First-principles data

With DFT-PBE, we obtain for Ta2Nb2VMoN6 [P-6] an electronic density of states near the Fermi level (within about 0.4 eV) of 0.356 states/eV per atom.
Calculations on Sn₂PtS₃Se₃ [#8] (under biaxial strain of +2.4% in the (001) plane, other dimensions fixed) with optB88-vdW yield a strain energy per atom of 12.86 meV per atom and a mean in-plane stress σ∥ (positive = tensile) of 3.432 GPa.
With DFT-PBEsol, we obtain for LaSc₂S₄Br [#123] (strained +3% in shear between [001] and [100]) an average electron effective mass of 0.72 m_0.
Calculations on MoReS3Se [Pm] (+1% biaxial strain in the (001) plane) with PBE+D3(BJ) yield a cell length a of 5.542 Å, a b-axis length of 3.167 Å, a cell length c of 12.23 Å, a crystal density of 7.079 g/cc, a mean nearest-neighbour (NN) spacing of 2.410 Å and a min. S–1NN distance of 2.367 Å.
Calculations on a freestanding sheet of BiSbSeTe₂ with revPBE (remark: doubtful) yield an electron affinity of 4.4 eV.
With DFT-PBE, we obtain for a freestanding sheet of PtS₂ an electron affinity of 4.6 eV.
With DFT-PBEsol, we obtain for TiO₂ [#152] a frequency of the lowest Γ-point optical mode (negative values denote imaginary frequencies) of 15.58 1/cm.
Calculations on ordered TiGe₀.₅Si₁.₅ [#21] with DFT-r2SCAN (remark: doubtful: the average over energy may be far from the value at the Fermi level itself, and can even change the other way) yield an electronic density of states near the Fermi level (within about 0.4 eV) of 0.333 states/eV per atom.
With DFT-PBEsol, we obtain for ordered Ba₀.₅Sr₀.₅TiO₃ [#160] (+1% (0001) biaxial strain) a lattice strain Δd/d0 of the (0001) planes of -0.427 %.
With DFT (LDA), we obtain for In₇NP₆ [#44] (strained +3.6% in shear between [010] and [001]) a strain energy per atom of 4.412 meV per atom and a shear stress of 1.671 GPa.
Calculations on MgMn₂S₄ [#227] (under uniaxial strain of -4.5% in the [110] direction, other dimensions fixed) with DFT (LDA) yield an electronic density of states near the Fermi level (within about 0.4 eV) of 0.622 states/eV per atom, a spin polarization near the Fermi level of -88.16 %, a maximum atom-resolved spin moment of 1.928 μ_B, a strain energy per atom of 16.63 meV per atom and a longitudinal stress in uniaxial tension (+) or compression (−) of -7.147 GPa.
Calculations on a freestanding sheet of WTeO₆ with DFT-PBE (remark: doubtful) yield a work function Φ of 8.8 eV.
With DFT-PBEsol, we obtain for ordered In₀.₅Ga₀.₂₅Al₀.₂₅N [#82] a calculated band gap of 1.0 eV.
Calculations on InAlO₃ [#194] (-0.5% (0001) biaxial strain) with GW (G₀W₀@PBE) yield a calculated minimum direct band gap of 4.496 eV.
Calculations on Nb₄BPS₂ [#164] with vdW-DF-cx (remark: doubtful: it includes the strain energy of another functional's geometry) yield an enthalpy of formation of -0.9 eV/atom.
Calculations on ScCdInO₄ [#160] with DFT-PBEsol yield a calculated band gap of 1.3 eV.